Computed values

Within DFT (LDA), cubic EuB$_{6}$ [Pm$\bar{3}$m] is found to have a spin moment of europium of 6.61 μB.

Within r2SCAN+D3, monoclinic K$_{2}$EuGeSe$_{5}$ [P2$_{1}$/c] is found to have a spin moment of europium of 6.82 μB.

Within PBE0, skutterudite EuOs$_{4}$Sb$_{12}$ is found to have a spin moment of europium of 6.97 μB and a spin moment of osmium of 0.00 μB.

Within DFT-r2SCAN, tetragonal EuVO$_{4}$ [I4$_{1}$/amd] is found to have a spin moment of europium of 5.81 μB.

EuIr2Si2 [I4/mmm] was studied in r2SCAN+D4, where its spin moment of europium equals 6.67 μB.

Within DFT-PBE, orthorhombic Eu$_{3}$In$_{2}$P$_{4}$ [Pnnm] is found to have a spin moment of europium of 6.73 μB.

Eu3S4 [I-43d] was studied in rev-vdW-DF2, where its spin moment of europium equals 6.43 μB.

trigonal EuCd$_{2}$P$_{2}$ [P$\bar{3}$m1] was studied in r2SCAN+D3, where its spin moment of europium equals 6.82 μB.

Within DFT-PBE, orthorhombic EuGa$_{2}$Se$_{4}$ [Fddd] is found to have a spin moment of europium of 6.86 μB.

cubic Eu [Im$\bar{3}$m] was studied in BEEF-vdW, where its spin moment of europium equals 7.25 μB. When Eu (bcc, Im-3m) is measured, the ordered moment is 5.9 μB (for Eu, helicoidal structure).

Within B3LYP, orthorhombic LiEuPSe$_{4}$ [Ama2] is found to have a spin moment of europium of 6.92 μB.

orthorhombic EuBiW$_{2}$O$_{9}$ [Pnma] was studied in r2SCAN+D3, where its spin moment of europium equals 5.92 μB.

trigonal EuMg$_{2}$Sb$_{2}$ [P$\bar{3}$m1] was studied in LAK, where its spin moment of europium equals 6.96 μB.

Within DFT-PBEsol, EuF3 [Pnma] is found to have a spin moment of europium of 5.92 μB.

hexagonal EuIn$_{2}$As$_{2}$ [P6$_{3}$/mmc] was studied in LAK, where its spin moment of europium equals 6.90 μB.

Within r2SCAN+D4, cubic EuO [Fm$\bar{3}$m] is found to have a spin moment of europium of 6.65 μB. In the lab, it shows an ordered moment of 6.9 μB (rock salt, for Eu).

rock-salt EuTe was studied in B3LYP, where its spin moment of europium equals 6.96 μB. Experiment gives EuTe (Fm-3m) an ordered moment of 6.94 μB (NaCl type, for Eu, extrapolated to 0 K).

Within AM05, monoclinic K$_{2}$EuSiSe$_{5}$ [P2$_{1}$/c] is found to have a spin moment of europium of 6.73 μB.

Within r2SCAN+D3, cubic perovskite EuTiO$_{3}$ is found to have a spin moment of europium of 6.68 μB.

Within r2SCANh, orthorhombic BaEu$_{2}$ZnO$_{5}$ [Pnma] is found to have a spin moment of europium of 5.94 μB.

Within RPBE, orthorhombic EuMnO$_{3}$ is found to have a spin moment of europium of 6.28 μB and a spin moment of manganese of 2.90 μB.

Within DFT-HSE06, orthorhombic EuCdGeS$_{4}$ [Ama2] is found to have a spin moment of europium of 6.92 μB.

hexagonal Eu$_{9}$MgB$_{20}$O$_{41}$S$_{2}$ [P6$_{3}$/m] was studied in revPBE, where its spin moment of europium equals 6.36 μB.

Eu3Fe5O12 [Ia-3d] was studied in DFT-HSE06, where its spin moment of europium equals 5.92 μB and its spin moment of iron equals 4.03 μB.